MACE-MPA-0 (machine-learned potential) predicts that V4WIr5 (space group P4/mmm) (remark: without LO-TO splitting) has a highest phonon wavenumber at q = 0 (without LO–TO splitting) of 260 cm⁻¹.
HSE06 gives La6LuSe8 (space group Fm-3m) an atomic volume of 29.4 Å³ per atom.
r2SCAN predicts that Ta2WMo6 (space group C2/m) (ε_[001] = -1%, uniaxial) has a theoretical VBM–CBM gap of 0.00 eV.
r2SCAN predicts that MoCr2Ge (space group Ama2) (-3% isotropic strain within the (010) plane) (remark: doubtful) has an energy difference ΔE with respect to the unstrained lattice of 36.09 meV per atom.
rVV10 predicts that Pt2SSeTe2 (space group R3m) (remark: without LO-TO splitting) has a highest phonon wavenumber at q = 0 (without LO–TO splitting) of 219 cm⁻¹.
HSE06 predicts that Hf2IrSi2 (space group P4/mbm) (remark: doubtful: it includes the strain energy of another functional's geometry) has an E_form of -1.13 eV per atom.
WC gives GaAlAsSb (space group Pmc21) an atomic volume of 25.8 Å³ per atom.
r2SCAN predicts that Cs3KRb2O6 (space group Imm2) (+2.4% isotropic strain within the (001) plane) has an orientationally averaged effective hole mass (harmonic average) of 2.411 m0, an energy difference ΔE with respect to the unstrained lattice of 3.802 meV per atom and a direction-averaged in-plane stress σ_ip (positive for tension) of 1.177 GPa.